DFT results

Q: What does transition-state theory on optB88-vdW//r2SCAN+rVV10 give for the reaction O-H* + GaCl3 → O-GaCl2* + HCl at a full inhibitor layer of (dimethylamino)trimethylsilane (bound by SiMe3(NMe2) + H* → SiC3H9* + C2H7N; 2.5 per nm²) on amorphous HfO2 with 6.7 OH per 100 Å² of surface (1.19 nm² cell, gas at 10 Pa) (remark: not checked against measurements; from a constrained structure, not a true saddle; one patch of a glass that a learned potential made; the top may be a constrained point on the way into the layer; with estimated vibrations)?
A: The log10(net TOF / s⁻¹) at 150 °C, without competing reactions is -3.6, the log10(net TOF / s⁻¹) at 250 °C, without competing reactions is -0.4 and the log10(net TOF / s⁻¹) at 350 °C, without competing reactions is 1.6.